DFT results

compound  symmetry  case  measured  theory  remark  result
Mo3WSe4S4  Cm  -  -  MACE-MPA-0+D3(BJ) (machine-learned potential)  -  average volume per atom 19.1 A^3/atom
ScRh3  Pm-3m  (111) slab, 6.7 Å film  -  r²SCAN+SOC  -  E_vac − E_F 4.38 eV
Pb4F7I  Cmcm  neutral lead vacancy (V_Pb) (4-fold site), 24-atom cell, from the pure elements  -  WC  doubtful: it includes the strain energy of another functional's geometry  defect formation energy 5.03 eV
CdHg2Zn2Te5  C2  -  -  PET-OMAD-S (machine-learned potential)  -  G_VRH 16.12 GPa; Young's modulus E in the Hill approximation 43.01 GPa; ν (Hill average) 0.334; longitudinal sound velocity v_l (polycrystalline) 3.101 km s⁻¹; polycrystalline transverse sound velocity 1.549 km s⁻¹; Debye temperature derived from elastic moduli 163.5 K
Mg2In3  R-3m  (10-11) slab, 11.5 Å film  -  r²SCAN+rVV10  -  surface energy σ 0.75 J m-2
SrPdAgAs2  P4/nmm  -  -  r²SCAN-L  -  D(E) averaged from about 0.2 eV below to about 0.2 eV above E_F 0.292 states/eV per atom
GaSb  I-4m2  (100) surface, 13.6 Å film  GaSb (F-43m): work function = 4 eV (single crystal, (100) face, p-type)  vdW-DF3-opt2  -  E_vac − E_F 4.54 eV
Mg3RuPd2Sn3  P-62m  -  -  PET-MAD-S 1.6 (machine-learned potential)  -  compression modulus 89 GPa
YInI6  -  two-dimensional crystal  -  PBEsol  -  ionization potential 6.43 eV
Zn7S6Te  R3m  neutral zinc vacancy (V_Zn) (site 6 of 7), 42-atom cell, from the pure elements  -  r2SCAN  -  defect formation energy 2.80 eV
CdS  Cm  Hg substituting for Cd (site 6 of 6), 1 in 18  -  LDA  doubtful: it includes the strain energy of another functional's geometry  substitutional energy 0.87 eV
Li9MgCo2O3  P-3m1  -  -  PBEsol  -  net magnetic moment μ 0.21 Bohr magnetons per atom
NbW2Mo3  Cmmm  -  -  r2SCAN  -  average volume per atom 16.1 A^3/atom
La3Ga6Si5Ge  R3  -  -  HSE06  -  formation energy -0.42 eV per atom
BaCaAu2As2  P-3m1  (11-20) slab, 4.5 Å film  -  HSEsol+SOC  -  calculated lowest direct band-gap energy E_dir 1.286 eV
ordered Sn0.25Ge0.75  C2  neutral germanium vacancy (V_Ge) (site 3 of 5), 36-atom cell  -  r2SCAN  -  average outward breathing displacement of the defect's nearest neighbours -0.416 angstrom; largest displacement magnitude among host-lattice atoms 1.372 angstrom
CsRbBr2F2  Cmcm  -  -  LDA  -  average electron effective mass 1.04 m_e
B11 TiAg  P4/nmm  Sn substituting for Ag, 1 in 16  -  rMS-RPBEl  -  D(E) averaged from about 0.4 eV below to about 0.4 eV above E_F 0.567 states/eV per atom
Cd4HgS3Se2  R3m  (010) surface, 4.2 Å film  -  vdW-DF2  -  E_vac − E_CBM 3.93 eV
In2AlPSb2  P3m1  neutral Sb vacancy (site 2 of 4), 48-atom cell, from the pure elements  -  PBEsol+D3(BJ)  doubtful: it includes the strain energy of another functional's geometry  defect formation energy 2.10 eV
MnAu4Al2  I4/mmm  -  -  WC  -  D(E) averaged from about 0.4 eV below to about 0.4 eV above E_F 0.412 states/eV per atom; largest single-site spin moment (m_max) 3.490 Bohr magnetons
Zr2V3W  R-3m  neutral Zr-on-V antisite, 24-atom cell  -  BEEF-vdW  -  D(E) averaged from about 0.4 eV below to about 0.4 eV above E_F 1.368 states/eV per atom
Ru2Co  P-3m1  (0001) slab, 18.9 Å film  -  PBEsol  -  surface energy σ 2.81 J m-2
ordered BaSn0.5Ge0.5  Amm2  (010) slab, 10.3 Å film  -  HSE06  -  D(E) averaged from about 0.2 eV below to about 0.2 eV above E_F 0.508 states/eV per atom